GeSiO4 (space group P321) by PBEsol (remark: doubtful) => orientationally averaged effective hole mass (harmonic average) 2.158 m_e
Zn4Te2SSe (space group Amm2) by TASK => orientationally averaged effective hole mass (harmonic average) 0.310 m_e
thortveitite-type indium disilicate, -1% biaxial strain in the (001) plane by PBE (remark: doubtful) => orientationally averaged effective hole mass (harmonic average) 2.073 m_e
PbSi5N8 (space group R-3m, no. 166) by r2SCAN (remark: doubtful) => orientationally averaged effective hole mass (harmonic average) 0.975 m_e
Pb4SSe3 (space group Pmmm, no. 47) by r2SCAN (remark: doubtful) => orientationally averaged effective hole mass (harmonic average) 0.131 m_e
soda niter (sodium nitrate), at 8 GPa by r2SCAN (remark: doubtful) => orientationally averaged effective hole mass (harmonic average) 6.243 m_e
Mg2SnGeO6 (space group R3, no. 146), +2% biaxial strain in the (11-20) plane by PBE+D3(BJ) (remark: doubtful) => orientationally averaged effective hole mass (harmonic average) 1.989 m_e
Ge2SeTe (space group Cm, no. 8), +2% biaxial strain in the (010) plane, other dimensions held by r2SCAN => orientationally averaged effective hole mass (harmonic average) 0.269 m_e, total energy per atom referenced to zero strain 4.320 meV atom⁻¹, average in-plane stress (tensile positive) 1.415 GPa
Pb3Zr2O7 (space group I4/mmm) by PBE => orientationally averaged effective hole mass (harmonic average) 0.537 m_e
BaSrHf2O6 (barium strontium hafnium oxide) (space group Fm-3m, no. 225) by r2SCAN (remark: doubtful) => orientationally averaged effective hole mass (harmonic average) 1.240 m_e
beta-tin nitride by PBE+D3 (remark: doubtful) => orientationally averaged effective hole mass (harmonic average) 3.147 m_e
tetragonal lead(II) oxide by LDA => orientationally averaged effective hole mass (harmonic average) 1.996 m_e
SnGe2O6 (space group C222, no. 21) by LDA (remark: doubtful) => orientationally averaged effective hole mass (harmonic average) 2.803 m_e
MgZn3Sn2Si2N8 (space group C2, no. 5) by PBE => orientationally averaged effective hole mass (harmonic average) 1.181 m_e
Hf3SiO8 (space group Immm, no. 71), -2.25% biaxial strain in the (100) plane, other dimensions held by LAK => orientationally averaged effective hole mass (harmonic average) 1.685 m_e, total energy per atom referenced to zero strain 20.47 meV atom⁻¹, average in-plane stress (tensile positive) -12.74 GPa
In2Ge2O7 (space group Fd-3m) by PBE (remark: doubtful) => orientationally averaged effective hole mass (harmonic average) 1.862 m_e
ZrSnS3Se (space group P3m1, no. 156), +1.5% biaxial strain in the (0001) plane by r2SCAN+rVV10 => orientationally averaged effective hole mass (harmonic average) 0.356 m_e
Ag2InGaS4 (silver indium gallium sulfide) (space group I-4, no. 82) by PBE => orientationally averaged effective hole mass (harmonic average) 0.313 m_e
SnHf3O8 (tin hafnium oxide) (space group P3m1, no. 156), -2% biaxial strain in the (10-10) plane by PBE (remark: doubtful) => orientationally averaged effective hole mass (harmonic average) 1.920 m_e
Hf2ZrS6 (hafnium zirconium sulfide), sheet, +0.75% biaxial strain in its plane by PBE => orientationally averaged effective hole mass (harmonic average) 0.261 m_e
ferroelectric lithium tantalate, -2.4% biaxial strain in the (0001) plane by GLLB-SC => orientationally averaged effective hole mass (harmonic average) 1.929 m_e
CdZn5O6 (cadmium zinc oxide) (space group Pmm2, no. 25), +2.4% biaxial strain in the (001) plane by PBE (remark: doubtful: the gap is so narrow that the bands may be inverted) => orientationally averaged effective hole mass (harmonic average) 0.200 m_e
SrPbZrTiO6 (space group P4mm, no. 99) by PBEsol (remark: doubtful) => orientationally averaged effective hole mass (harmonic average) 1.614 m_e
CSi2N4 (space group P21/m) by PBEsol => orientationally averaged effective hole mass (harmonic average) 1.020 m_e
HfZr3O8 (hafnium zirconium oxide) (space group Cm, no. 8) by PBEsol (remark: doubtful) => orientationally averaged effective hole mass (harmonic average) 3.668 m_e
PbCd5S2Se4 (space group Cm, no. 8) by r2SCAN (remark: doubtful) => orientationally averaged effective hole mass (harmonic average) 0.959 m_e
BaPbTi2O6 (barium lead titanium oxide) (space group Amm2, no. 38) by PBEsol => orientationally averaged effective hole mass (harmonic average) 0.732 m_e
AgBP2S6, sheet, +1.5% biaxial strain in its plane by r2SCAN+rVV10 => orientationally averaged effective hole mass (harmonic average) 0.783 m_e, total energy per atom referenced to zero strain 3.382 meV atom⁻¹, average in-plane stress (tensile positive) 1.076 N/m
CaC2-type barium peroxide, +2% uniaxial strain along [100] by PBEsol (remark: doubtful) => orientationally averaged effective hole mass (harmonic average) 2.603 m_e
SrSnO2 (strontium tin oxide) (space group P21/m, no. 11) by PBE => orientationally averaged effective hole mass (harmonic average) 2.837 m_e
B3N2P (space group Imm2, no. 44), +0.8% uniaxial strain along [100] by PBE (remark: doubtful) => orientationally averaged effective hole mass (harmonic average) 0.381 m_e
Hf2GeSiO8 (space group I-4m2, no. 119) by RPBE => orientationally averaged effective hole mass (harmonic average) 2.682 m_e